CH$_3$CH$_2$OH on I-precovered Mo(110) (5.3 I/nm²), supercell area of 1.12 nm² by rev-vdW-DF2 (remark: the layer rearranges into a higher form than its reference, and a lower one may exist) → minimum bond length from adsorbed-species oxygen to surface molybdenum 2.23 Å, C–H bond length in the adsorbate 1.10 Å, carbon–carbon bond length in the adsorbate 1.51 Å, C–O bond length in the adsorbate 1.45 Å, O–H bond length in the adsorbate 0.98 Å
aqueous oxidation of the Si-H bond of Si-H at a corner of a ten-atom cage cut from silicon and capped with H, as on a (111) face (a cluster model of silicon) by H2SO5, +3 explicit H2O, [preassociated etchant] = 1 M, one-step oxidation by ωB97M-V/SMD//B3LYP-D4 (remark: this method missed its lab check) → electronic energy ΔE of the prereaction complex referenced to the free reactants -24.0 kJ mol⁻¹, electronic energy of the product complex relative to the isolated reactants -459.2 kJ mol⁻¹